gaseous FeOBr2⁺, sextet, rearranged, cation of: dibromooxoiron
functional: ωB97X-D3(BJ)
harmonic vibrational wavenumber (mode 1 of 6, in increasing order): 30 cm^-1
harmonic vibrational wavenumber (mode 2 of 6, in increasing order): 74 cm^-1
harmonic vibrational wavenumber (mode 3 of 6, in increasing order): 161 cm^-1
harmonic vibrational wavenumber (mode 4 of 6, in increasing order): 372 cm^-1
harmonic vibrational wavenumber (mode 5 of 6, in increasing order): 635 cm^-1
harmonic vibrational wavenumber (mode 6 of 6, in increasing order): 695 cm^-1

bcc molybdenum, diffusion of the Mn_Mo-V_Mo complex, path: the lowest for long-range travel
functional: RPBE
remark: a doubtful electronic state
migration barrier: 1.18 eV

gas-phase reaction Si(OMe)4 → SiH(OMe)3 + HCHO
functional: PBE0-D3(BJ)
remark: not checked against measurements
ΔH(298 K) of reaction: 211.4 kJ/mol
reaction entropy at 298 K and 1 bar: 173 J/(mol K)

clean tungsten (110) surface, trichloro(cyclopentadienyl)hafnium adsorbed on a full inhibitor layer of (dimethylamino)trimethylsilane (bound by SiMe3(NMe2) → SiC5H14N* + ½ H2; 2.0 per nm²), less one molecule per cell,, supercell area of 1.48 nm²
functional: transition-state theory on optB88-vdW//r²SCAN+rVV10
remark: not checked against measurements; with estimated vibrations
Arrhenius parameter Ea of molecular desorption at 250 °C: 2.70 eV
common logarithm of k_des in s⁻¹ for the molecularly adsorbed species leaving intact at 150 °C: -13.6
common logarithm of k_des in s⁻¹ for the molecularly adsorbed species leaving intact at 250 °C: -7.4
common logarithm of k_des in s⁻¹ for the molecularly adsorbed species leaving intact at 350 °C: -3.2